## ZrCu4Cd (space group F-43m)
PET-OMat-S (machine-learned potential) results
longitudinal sound speed in the polycrystalline material: 4.696 km/s
polycrystalline transverse sound velocity: 2.513 km/s
elastic-constant Debye temperature T_D: 341.4 K

## ordered Cu2GeSe1.5S1.5 (space group Pmm2), Pmm2 order with 50% unlike pairs
PBEsol results
mean atomic volume: 19.9 Å³ per atom

## In7P4As3 (space group R3m)
PBE0-1/3 results
theoretical VBM–CBM gap: 1.88 eV

## MnIr5Al4 (space group P4/mmm)
MACE-MPA-0 (machine-learned potential) results
modulus of rigidity (Hill average): 110.2 GPa
E_Hill: 289.5 GPa
C11: 376.1 GPa
C12: 188.4 GPa
C13: 211.8 GPa
C33: 345.4 GPa

## AgZnSeH (space group R-3m)
r2SCAN results
remark: doubtful
electron effective mass: 0.32 m_e

## ordered Ba0.5Sr0.5In (space group R3m)
LDA results
mean atomic volume: 35.0 Å³ per atom

## Sn5STe4 (space group R-3m), at 6 GPa
N12 results
mean atomic volume: 26.7 Å³ per atom

## Nb2Co3Al (space group P4/mmm), +1.5% biaxial strain in the (110) plane
optB86b-vdW results
density of states within about 0.2 eV of the Fermi energy: 0.891 states/eV per atom

## La4PTe2Se (space group P2/m)
PBEsol results
formation energy: -1.75 eV/atom

## Sc2SbSe (space group R-3m)
MACE-MPA-0 (machine-learned potential) results
C44: 60.17 GPa
VRH Poisson's ratio: 0.235
longitudinal sound speed in the polycrystalline material: 4.777 km/s
polycrystalline transverse sound velocity: 2.810 km/s
elastic-constant Debye temperature T_D: 326.2 K

## SnCd3STe3 (space group P3m1), -1.6% biaxial strain in the (11-20) plane
HSE06 results
a-axis length: 4.685 Å
unit cell dimension c: 13.88 Å
crystallographic density D_x: 5.393 g/cm³
mean nearest-neighbour distance: 2.754 Å
minimum first-shell coordination distance d_min of S: 2.554 Å
longest S bond length in the first coordination shell: 2.738 Å

## Ti4WCu3 (space group P4/mmm), -1.5% biaxial strain in the (100) plane
PBEsol results
density of states within about 0.2 eV of the Fermi energy: 1.043 states/eV per atom
spin polarization near the Fermi level: -0.32 %
largest local magnetic moment (spin contribution): 0.467 μB
energy relative to the unstrained structure: 3.409 meV per atom
mean biaxial stress (tension positive): -2.148 GPa